Calculated properties

r²SCAN+rVV10 gives KIn2AlCl6 in P-3m1, No. 164 a convex hull distance ΔE$_{hull}$ of 66 meV per atom, an energy of cohesion of 3.37 eV atom⁻¹ and a crystallographic density D$_x$ of 2.69 g cm⁻³.

In experiments on Al2Se3 (Cc), the band gap is 3.1 eV (α, monoclinic). HSE06 gives aluminum selenide (Al$_2$Se$_3$) in Cc, no. 9 a theoretical band-gap energy of 2.97 eV.

r2SCAN predicts that NiCu$_2$Zn$_9$ intermetallic in P$\bar{1}$, no. 2 has a width of the hyperbolic frequency range of 0.00 eV and an avg. Im ε$_{inter}$ for λ from 800 to 2500 nm of 20.

r²SCAN+rVV10 gives C18H14AuCl2PSe in P-1 a number of electrons in occupied 5d states per Au atom of 9.1, a centroid of the occupied Au 5d PDOS (E$_{VBM}$ = 0) of -3.68 eV, a number of electrons in occupied 2p states per C atom of 3.1, a number of electrons in occupied 3p states per P atom of 2.7, a number of electrons in occupied 1s states per H atom of 0.7 and a centroid of the occupied H 1s PDOS (E$_{VBM}$ = 0) of -5.47 eV.

r2SCAN predicts that the strontium yttrium aluminum sulfide Sr$_2$YAlS$_5$ in Cmc2$_1$, no. 36 has an energy separation ΔE to the next valence band of 0.00 eV.

Experiment gives Sn2OF2 (C2/m) a density of 5.11 g/cm³ (single crystal, measured density). r²SCAN+rVV10 predicts that Sn$_2$OF$_2$ in P2$_1$/m, no. 11 (remark: elastically unstable) has a crystallographic density D$_x$ of 5.54 g cm⁻³.

r2SCAN predicts that CeRuIn intermetallic in C2/m, no. 12 has a density of states at the Fermi energy of 0.67 per eV per atom.

r2SCAN gives Mg$_5$Ir$_2$AgIn$_2$ intermetallic in P4/mbm, no. 127 a formation enthalpy of -0.24 eV atom⁻¹.

r²SCAN+rVV10 gives the 119Sn Mössbauer spectrum of silver scandium tin telluride AgScSnTe$_3$ in P2$_1$/m, no. 11 an isomer shift at Sn nuclei (CaSnO$_3$ or SnO$_2$ standard) of 3.75 mm/s, a quadrupolar splitting for Sn of 0.50 mm/s, a main component V$_{zz}$ of the EFG tensor at Sn of -5.94 ×10²¹ V/m² and a quadrupole asymmetry parameter for tin of 0.29.

r2SCAN predicts that ordered Sr$_{0.5}$Ca$_{2.5}$Mg$_2$ in P4/mmm, no. 123 (remark: metallic, and in good metals electrons carry most of the heat) has a Pugh's ductility index (B/G) of 1.66, a longitudinal sound velocity v$_L$ of 4.71 km/s, a transverse sound velocity of 2.73 km/s, an average sound velocity of 3.03 km/s, a Debye characteristic temperature of 276 K and a minimum lattice thermal conductivity κ$_{min}$ of 0.53 W/(m·K).

r2SCAN gives Mg$_3$Ag intermetallic in Pmmn, no. 59 a density of states at the Fermi energy of 0.31 per eV per atom.

r2SCAN predicts that Eu2RhAl4Ge2 in I4/mmm has an average QTAIM charge of Eu of 1.19 e, an average QTAIM charge of Rh of -4.42 e, an average QTAIM charge of Al of 1.57 e and an average QTAIM charge of Ge of -2.11 e.

GW (G₀W₀@r²SCAN) gives the barium copper sulfide BaCu$_2$S$_2$ in I4/mmm, no. 139 a Z factor at the valence band edge of 0.71 and a quasiparticle weight at the conduction band minimum of 0.79.

r²SCAN+rVV10 gives Li3UTe4 in P2/c, No. 13 a closest U–Te contact distance of 2.91 Å and a closest Li–Te contact distance of 2.93 Å.

r2SCAN gives Sc$_2$GeTe in R$\bar{3}$m, no. 166 a main component V$_{zz}$ of the EFG tensor at Sc of 0.21 ×10²¹ V/m², a quadrupole asymmetry parameter for scandium of 0.00, a magnitude of the Sc quadrupole coupling constant of 1.14 MHz, a Sc NQR frequency ν$_{NQR}$ (highest line) of 0.244 MHz, a main component V$_{zz}$ of the EFG tensor at Ge of 0.16 ×10²¹ V/m² and a quadrupole asymmetry parameter for germanium of 0.00.

r2SCAN gives the strontium yttrium copper selenide SrYCuSe$_3$ in Cmcm, no. 63 a theoretical band-gap energy of 1.37 eV.